First-principles data

rVV10 gives a freestanding sheet of TiMoSe₄ (titanium molybdenum selenide) (C2/m) (1 monolayer) a formation enthalpy of -0.62 eV per atom.

SCAN+rVV10 predicts that ZnInPO (Pmc21) (remark: doubtful: it includes the strain energy of another functional's geometry) has a formation enthalpy of -0.85 eV per atom.